DFT results

DFT-r2SCAN run on S-doped Cu Σ5 (210)[001] symmetric tilt grain boundary (fcc), substituted for the most compressed Cu atom, one solute atom per 0.86 nm² of grain boundary (remark: this method missed its lab check) finished: segregation energy from a substitutional site in bulk Cu (negative if bound) = -0.07 eV